First-principles data

[r2SCAN] MgO [P3m1], +1.2% shear strain between [1-100] and [11-20]: average nearest-neighbour interatomic distance = 1.972 angstrom, shortest O–X distance (X in the first shell) = 1.969 angstrom, distance from oxygen to the furthest atom in its first coordination sphere = 1.995 angstrom
[PET-MAD-S 1.6 (machine-learned potential)] AgI4InRb2 [P2/m, monoclinic]: isotropic shear modulus μ (Hill approximation) = 6.35 GPa, isotropic Young's modulus in the Voigt–Reuss–Hill (VRH) scheme = 16.61 GPa, ν (Hill average) = 0.308, polycrystalline longitudinal sound velocity = 2.264 km s⁻¹, speed of sound (shear waves, polycrystal) = 1.192 km s⁻¹, Debye temperature from elastic wave velocities = 114.3 K